Simulation summary

When a surface Hf atom (bonded to 5 O; 3.1 Å below the adsorbate-free surface's top heavy atom) beside reacted SiH2 (turned into H3OSi (with OH from the slab, on O)) on a-HfO2 (6.7 OH/nm²) (0.84 nm⁻² coverage) is calculated with r²SCAN ΔSCF on r²SCAN+rVV10 geometries (remark: its lab check passed, but had no case like this; one small patch, and a learned potential made the glass; its calibration, in a metal, may not carry over; other products may be lower; less sure, as electrons probably drifted into a level that the hole pulls down; less sure for a transition metal in a compound), the Hf 4f7/2 binding energy (referenced to the vacuum level of the adsorbate-free surface, calibrated to one measured line) is 20.20 eV.